Simulation summary

## Co-Pd-Ni compound Co3Pd3Ni in R3m, (11-20) facet, d_slab = 6.5 Å
vdW-DF2 results
calculated bandgap energy: 0.00 eV

## BaCu2In in P63/mmc, (10-10) surface, 7.8 Å film
DFT-r2SCAN results
calculated bandgap energy: 0.00 eV

## Sr-Ca-La-Ir compound SrCa2LaIr in P4/mmm
PET-OMat-S (machine-learned potential) results
E_f: -0.30 eV per atom

## tialite (Al2TiO5), Se_Al center, 1-in-12 replacement
BEEF-vdW results
total spin moment per cell: 0.999 μ_B
maximum local spin moment: 0.392 μ_B

## Zr8In2C3N3 in P-3m1, neutral V_Zr center (next to 6 N), supercell size: 48 atoms, reference: pure elements
DFT-HSE06 results
remark: doubtful: it includes the strain energy of another functional's geometry
formation enthalpy: 3.94 eV

## (0001) hcp Ca surface in P6_3/mmc, d_slab = 9.6 Å
DFT-PBEsol results
surface energy γ: 0.52 J m⁻²

## Ni-Au-Zn compound NiAu2Zn, thin film exposing the (110) face, ca. 8 Å thick, outermost gold exchanged for copper
TM results
electron work function: 4.50 eV

## beryllium zinc telluride (BeZnTe2) in Pna2_1, (010) facet, d_slab = 16.5 Å
DFT-HSE06 results
calculated bandgap energy: 2.79 eV

## potassium lithium fluoride (KLi2F3) in I4/mmm, (100) facet, d_slab = 3.8 Å
DFT-r2SCAN results
electron affinity (EA): 0.69 eV

## zirconium copper antimonide (Zr5CuSb3) in P6_3/mcm, Na_Zr center (8-fold site), 1-in-20 replacement
r2SCAN+SOC results
remark: doubtful: it includes the strain energy of another functional's geometry
substitutional energy: 1.47 eV

## Ag4CuIn3 in P3m1, neutral Cu vacancy, 32-atom cell
DFT-r2SCAN results
remark: doubtful
mean density of states in a window of roughly ±0.4 eV centred on EF: 0.284 states/eV per atom

## Al8N7P in Cm, neutral V_N center (site 6 of 7), supercell size: 32 atoms, reference: pure elements
DFT-HSE06 results
remark: doubtful: it includes the strain energy of another functional's geometry
formation enthalpy: 4.40 eV